With r2SCAN meta-GGA, we obtain for Cr₂O₈RbSc [C2/m] a stiffness matrix element C46 of 0.2 GPa.

With r2SCAN meta-GGA, we obtain for AgSe₂ [Pa3̄] a Vzz(Ag) of 0.87 ×10²¹ V/m², a η of the EFG at Ag of 0.00, a Vzz(Se) of 38.4 ×10²¹ V/m² and a η of the EFG at Se of 0.00.